DFT results

crystal	case	method	remark	ΔH_298K for the reaction [eV]
reaction MoO2F2(g) + 3/2 Si2H6(g) → Mo(s) + SiF2(g) + 2 SiO(g) + 9/2 H2(g)	-	ωB97M-V with measured sublimation enthalpies	this method missed its lab check	-0.11
net reaction Rh(CH2CHCH2)3(g) + 18H2O(g) = Rh(s) + 9CO2(g) + (51/2)H2(g)	-	ωB97M(2) with measured sublimation enthalpies	the same calculation in ωB97M-V missed its lab check	5.97
reaction Ru(chd)(CO)3(g) + 3 N2O(g) → Ru(s) + C6H6(g) + 3 CO2(g) + H2(g) + 3 N2(g)	chd: 1,3-cyclohexadiene	ωB97M(2) with measured sublimation enthalpies	the same calculation in ωB97M-V missed its lab check	-9.37